Computed values

Formula, Space group, System, Method, Ionisation energy [eV]
silver vanadium fluoride (AgVF₆), C2/m, "(100) facet, 7.8 Å film", hybrid DFT (HSE06), 8.7
vanadium cadmium iodide (VCdI₄), C2/m, "free-standing 2D crystal, 1 layer", DFT-LDA, 4.8
cesium sodium telluride (CsNaTe), P4/nmm, "(100) facet, 7.9 Å film", r2SCAN+D4, 3.9
CaAlAsO, P63mc, "(11-20) surface, 5.8 Å film", DFT (PBEsol), 4.6